LDA + Kubo-Greenwood on PBEsol geometries predicts that randomly distributed Mg_W substitutional defects in W in Im3̄m (12.0 per 100 lattice sites, atoms at rest, averaged over directions) (remark: spin-orbit coupling, which is left out, would probably raise it) has a residual electrical resistivity of 77.3 μΩ·cm and a ratio of residual resistivity ρ0 to defect content of 6.4 μΩ cm per % of sites.
LDA + Kubo-Greenwood on PBEsol geometries predicts that randomly distributed Cl_Ni substitutional defects in NiAl in Pm3̄m (2.8 per 100 lattice sites, or 6% of the Ni sites, atoms at rest, averaged over directions) has a residual electrical resistivity of 44.9 μΩ·cm and a ratio of residual resistivity ρ0 to defect content of 16 μΩ cm per % of sites.